Compound	Space group	Case	Functional	Remark	Highest zone-center phonon frequency [cm⁻¹]
Ga2BAs3	Imm2	-3% biaxial strain in the (010) plane	GGA-PBE	without LO-TO splitting	596